First-principles data

## Ta4MoSe10 [Cm]
r2SCAN+D3(BJ) results
a: 5.921 Å
lattice parameter b: 3.419 Å
c: 32.19 Å

## CsZnCdBO3Cl2 [R3]
PBEsol results
polycrystalline transverse sound velocity: 1.761 km s⁻¹
Debye temperature ΘD from the average sound velocity: 203.1 K
harmonic mean of the directional hole effective masses: 2.347 m0

## Zr2RuGa8 [P4/mmm], neutral Ru-on-Zr antisite, 44-atom cell
r2SCAN results
density of states within about 0.4 eV of the Fermi energy: 0.380 states/eV per atom

## Ga6PAs4Sb [Pmm2], tellurium-on-arsenic substitution (TeAs) (site 3 of 4), 1/8 substitution
PBEsol+D3(BJ) results
remark: doubtful: it includes the strain energy of another functional's geometry
energy of substitution: 0.96 eV

## TaMo2Se2Te4 [P3m1], neutral antisite molybdenum on the tantalum sublattice (MoTa), 36-atom simulation cell
r2SCAN+rVV10 results
density of states within about 0.4 eV of the Fermi energy: 0.464 states/eV per atom

## (010)-oriented Ba2MgAl2As4 surface [C2/m], 4.0 Å thick
HSE06 results
remark: doubtful: it includes the strain energy of another functional's geometry
surface energy per unit area: 0.51 J m-2

## Ca4Zn3In [I4/mmm]
PBEsol results
B0: 38 GPa

## (110)-oriented Rh2AgSi surface [P4/mmm], 8.1 Å thick
HSE06 results
calculated band gap: 0.00 eV